Within transition-state theory on r2SCAN-D4//PBE0-D3(BJ) with Lindemann falloff, the gas-phase reaction Cu(Me-amd) → CuH + CH3NC(CH3)NCH2 (Me-amd: N,N'-dimethylacetamidinate) (remark: the same calculation in ωB97M-V missed its lab check on main-group rates; the saddle lies below the separated products) is found to have a lg(k_upper / s⁻¹) at 300 °C, 100 Pa of N2 of 2.6.
CF2 on a hydroxylated hexagonal La2O3(0001) slab with 10.0 surface OH per nm² (coverage 0.83 per nm², reacted: split into CO (with O from the surface, unbound) and 2 × F (on La), 2 C-F bonds opened) was studied in rev-vdW-DF2//r2SCAN+rVV10 (remark: not checked against measurements; one of several forms of this termination; the surface is metastable, as it has a lower form; other products may be lower), where its E_ads for reactive adsorption from the gas phase (negative if exothermic) equals -4.30 eV.
Within scalar-relativistic r2SCAN, an isolated pair of neutral Ar and Ta atoms (lowest electronic state found, positive if the Ta end is positive) is found to have a dipole moment at a separation of 1.3 Å of -0.02 D, a dipole moment at a separation of 1.4 Å of -0.23 D, a dipole moment at a separation of 1.5 Å of -0.58 D, a dipole moment at a separation of 1.6 Å of -0.99 D, a dipole moment at a separation of 1.8 Å of -1.72 D and a dipole moment at a separation of 2 Å of -2.22 D.
a perovskite CaTiO3 supercell of 8 formula units with 1 Ti replaced by Al and another 1 by Nb (energetically most favorable arrangement found, stress-free cell (P-1)) was studied in HSE06 on r2SCAN+rVV10 geometries (remark: not checked against measurements), where its calculated E_gap equals 3.72 eV.